LDA run on HfZrTi2Si4 (Pmmm), at 12 GPa finished: density of states N(E) averaged over approximately EF ± 0.2 eV = 0.491 states/eV per atom
SevenNet-0 (machine-learned potential) run on NaLaHf2O6 (Amm2) finished: softest optical mode frequency at q = 0 (negative if unstable) = -37.29 cm⁻¹
AM05 run on zirconium carbosulfide MAX phase finished: density of states N(E) averaged over approximately EF ± 0.2 eV = 0.209 states/eV per atom
SevenNet-l3i5+D3(BJ) (machine-learned potential) run on ordered H₂Mg₀.₅Zn₀.₅O₂ (C2/m) (remark: without LO-TO splitting) finished: highest-frequency Γ mode without LO–TO splitting = 3720 cm⁻¹
PBE run on CdHgZnSe₃ (P3m1) (remark: doubtful: the pseudopotential, basis or grid may have caused an error) finished: softest optical mode frequency at q = 0 (negative if unstable) = -41.54 cm⁻¹
GW (G0W0@PBE) run on SnSi3O8 (Cmmm), +2.4% uniaxial strain along [100] finished: calculated electronic band gap = 5.58 eV
PET-OMat-S (machine-learned potential) run on MgPt₂In₃ (R3m) finished: elastic stiffness coefficient c44 = 19.16 GPa, polycrystalline Poisson's ratio ν (Hill average) = 0.390, polycrystalline longitudinal sound velocity = 3.420 km/s, transverse elastic wave velocity in the polycrystal = 1.453 km/s, Debye temperature ΘD from the average sound velocity = 174.1 K
r2SCAN run on CaPbHfTiO6 (Pm) (remark: doubtful: the cell's symmetry or starting geometry may have kept it from a lower structure) finished: a-axis length = 4.176 Å, unit-cell parameter b = 3.972 Å, lattice constant c = 7.922 Å, ρ = 7.199 g/cm3
SCAN run on MnO (manganese monoxide) (R-3m), uniaxially strained by -2% along [11-20] finished: average electron effective mass = 0.33 m_e
LDA run on Hf₂CoIr₃Si₄ (C222) finished: density of states N(E) averaged over approximately EF ± 0.2 eV = 0.429 states/eV per atom
PBEsol run on Co₅Pd₂ (C2/m), (100) plane strained biaxially by +1.5% (remark: doubtful) finished: strain energy per atom = 6.006 meV per atom
GW (G0W0@PBE) run on ordered Hf₀.₂₅Ti₀.₇₅O₂ (C2/m), [100], [010] shear strain component = +0.75% (remark: doubtful: differences from other cells or methods may come from unequal k-meshes, smearings or other settings) finished: calculated electronic band gap = 3.34 eV